DFT results

PET-OMAD-S (machine-learned potential) gives tetragonal Mg2Cu2SnSb (P-4m2) a bulk elastic modulus of 69 GPa. PET-OMAD-S (machine-learned potential) gives LiVO3 (Cm) a bulk elastic modulus of 44 GPa. SevenNet-0 (machine-learned potential) predicts that Ni8AgAu (P2/m) has a bulk elastic modulus of 150 GPa. DFT-PBEsol gives orthorhombic Zr4AgCu (Cmmm) a bulk elastic modulus of 116 GPa.